compound & symmetry & theory & remark & result \\
\hline
V3Mn4Al & No. 47 & DFT (r2SCAN) & - & G-modulus 83.7 GPa; Young's modulus 196 GPa; Poisson's ratio (μ) 0.17; D_calc 6.12 g/cm3; bulk modulus 98.9 GPa; universal elastic anisotropy index 0.40 \\
TiCoIrIn & F-43m & DFT (r2SCAN) & metallic, and in good metals electrons carry most of the heat & Pugh's ratio B/G 2.54; longitudinal acoustic velocity 5.01 km/s; transverse speed of sound 2.54 km/s; mean sound speed 2.85 km/s; characteristic Debye temperature Θ 344 K; κ_L,min 0.92 W/(m K) \\